Computed values

According to PET-OMat-S (machine-learned potential), RuCo4NiTi2 in R-3m has a formation energy of -0.1 eV per atom.

At the SCAN level, NiAu2 in I4/mmm shows a calculated band gap of 0.0 eV.

At the DFT (PBEsol) level, Hf4CrC2N3 in I4mm (remark: not the ground state) shows a volume of 11 Å³ per atom.

According to AM05, Sr2CaPBi in P4/mmm has a volume of 35 Å³ per atom.